DFT results

rev-vdW-DF2//r2SCAN+rVV10 gives the reaction Hf(NMe2)4 → Hf(NMe2)3* + NMe2* (dissociative adsorption) on clean wurtzite ZnO(10-10) surface (1.34 nm² cell) (remark: r2SCAN+rVV10 missed its lab check on barriers; a higher saddle may lie on the way; crowded by its periodic images; the saddle covers only a later part of the step; the saddle covers only part of the step) a reverse activation energy of 0.13 eV.
rev-vdW-DF2//r2SCAN+rVV10 predicts that the reaction O-Al(NMe2)2* + NH3 → O-Al(NH2)(NMe2)* + HNMe2 (co-reactant's ligand exchange; following O-H* + Al(NMe2)3 → O-Al(NMe2)2* + HNMe2; the grafted Al is bonded to one O and one OH of the surface) on α-cristobalite SiO2(101) with 4.9 single silanols per nm² (1.63 nm² cell) (remark: r2SCAN+rVV10 missed its lab check on barriers; a higher saddle may lie on the way; the saddle covers only a later part of the step; the saddle covers only part of the step) has a back-reaction barrier from the surface-bound products of 0.11 eV.
r2SCAN+rVV10 predicts that the etch step (*Si)(*SiH)2Si• + IF5(g) → (*Si)(*SiH)2SiF + IF4(g) (the dangling bond taking F from IF5) on Si(110) surface with each topmost Si atom bonded to one H atom (1.25 nm² cell) (remark: this method missed its lab check on barriers; a state is metallic, and so sensitive to the k-mesh; semilocal DFT tends to lower or remove radicals' barriers) has an energy barrier for the back reaction from the adsorbed product complex of 2.10 eV and an overall Ea (max. rise from any state to a later one, incl. desorption) of 0.52 eV.
HISS gives a near-interface Si dangling bond backed by three Si, SiO2 on Si(001), model 3 (0.8 Å into the Si from interface 2, total charge 0, reaction: Si• + NH3 → Si-NH2 + H) (remark: one path at one site in one model; the bonds that change differ from those named; the released atom ends up bonded, not free; the products have a lower arrangement; not checked against measurements) a reverse activation energy of 0.87 eV.
rev-vdW-DF2//r2SCAN+rVV10 predicts that the etch step (*N)3SiF + HF(g) → (*N)2SiF2 + *NH (HF breaking the Si-N back bond, with a neighbouring group of the surface as the proton's relay) on amorphous Si3N4 with 4.3 NH2 and 4.3 NH per nm² (at the Si that starts bonded to F at 1.61, N at 1.74, N at 1.74 and N at 1.75 Å, whose 1.74 Å bond breaks, 1.16 nm² cell) (remark: r2SCAN+rVV10 missed its lab check on barriers; a higher saddle may lie on the way; its edge-sharing tetrahedra may be unusually reactive; one patch of a glass that a learned potential made; one site of one small amorphous model; the saddle covers only a later part of the step; the saddle covers only part of the step; the surface is metastable, as it has a lower form) has a reverse activation energy of 2.17 eV.
RPBE//r2SCAN+rVV10 predicts that the etch step Cl(g) → Cl (on its neighbour Si), with none of the surface's bonds parted (the first reaction of Cl• near the Si-Si back bond of (*GeCl)(*Si)2SiCl) on Si0.5Ge0.5(100)-(2×1), with one Cl on each dimer atom (near the site: one Si atom starts bonded to Si at 2.35, Ge at 2.38, Ge at 2.40, Ge at 2.40 Å, 1.22 nm² cell) (remark: r2SCAN+rVV10 missed its lab check on barriers; another bond may react more easily; its electronic state is in doubt; one random arrangement of the alloy; semilocal DFT tends to lower or remove radicals' barriers; the etchant has already bound at the start; the saddle covers only part of the step; the saddle may be that of another motion) has a reverse activation energy of 0.21 eV.
ωB97M-V//r2SCAN+rVV10 predicts that the reaction OH* + EtSH → SEt* + H2O (surface group's replacement) on hydroxylated bixbyite In2O3(111) with 3.4 bridging OH/nm² (1.78 nm² cell) (remark: not checked against measurements; a barrierless path may exist; a higher saddle may lie on the way; the saddle covers only a later part of the step; the saddle covers only part of the step) has a reverse barrier height with respect to the products in their adsorbed state of 0.45 eV.
r2SCAN+rVV10 predicts that the reaction O-AlMe2* + H2O → O-AlMe(OH)* + CH4 (co-reactant's ligand exchange; following O-H* + AlMe3 → O-AlMe2* + CH4; the grafted Al is bonded to one O and one OH of the surface) on amorphous HfO2 with 6.7 OH per nm² (1.19 nm² cell) (remark: this method missed its lab check on barriers; a higher saddle may lie on the way; one patch of a glass that a learned potential made; other bonds change too; the barrier may be largely the molecule's release from another site) has a reverse barrier height with respect to the products in their adsorbed state of 1.22 eV.